Q: What does SevenNet-0 (machine-learned potential) give for Na2AlH5 [P4/mmm]?
A: The elastic constant C11 is 44.29 GPa, the elastic constant C12 is 1.89 GPa, the elastic constant C13 is 8.74 GPa, the elastic constant C33 is 80.92 GPa and the elastic constant C44 is -3.80 GPa.

Task: estimate the PBEsol result for calcium cyanamide [C2/m].
Answer: elastic constant C11 103.0 GPa, elastic constant C12 38.42 GPa, elastic constant C13 56.79 GPa, elastic constant C33 212.6 GPa and elastic constant C44 6.70 GPa

Task: estimate the LDA+SOC result for FrBiN2 [Fd-3m].
Answer: elastic constant C11 43.40 GPa, elastic constant C12 44.58 GPa and elastic constant C44 22.49 GPa

Q: What does WC give for K2 Mg1 Si1 Te4 [I-4] (remark: doubtful: the cell is unstable against strain in DFT)?
A: The elastic constant C11 is 46.94 GPa, the elastic constant C12 is 16.84 GPa, the elastic constant C13 is 14.33 GPa, the elastic constant C33 is 17.74 GPa and the elastic constant C44 is 8.53 GPa.

Q: What does SevenNet-l3i5 (machine-learned potential) give for Au2 Cu1 In2 Sn1 [P-4m2]?
A: The elastic constant C11 is 72.46 GPa, the elastic constant C12 is 64.70 GPa, the elastic constant C13 is 59.74 GPa, the elastic constant C33 is 70.87 GPa and the elastic constant C44 is -8.37 GPa.

Q: What does SevenNet-0 (machine-learned potential) give for Ge1 P2 Sr1 [I-42d]?
A: The elastic constant C11 is 95.27 GPa, the elastic constant C12 is 60.75 GPa, the elastic constant C13 is 33.90 GPa, the elastic constant C33 is 32.91 GPa and the elastic constant C44 is 3.94 GPa.

Task: estimate the PBEsol result for F6 Sn1 Sr1 [R-3m] (remark: doubtful: the cell is unstable against strain in DFT).
Answer: elastic constant C11 71.16 GPa, elastic constant C12 69.33 GPa, elastic constant C13 35.04 GPa, elastic constant C33 120.2 GPa and elastic constant C44 12.87 GPa

Task: estimate the PBEsol result for Cu1 Ti3 [I4/mmm] (remark: doubtful: the cell is unstable against strain in DFT).
Answer: elastic constant C11 120.5 GPa, elastic constant C12 164.1 GPa, elastic constant C13 97.53 GPa, elastic constant C33 181.2 GPa and elastic constant C44 50.69 GPa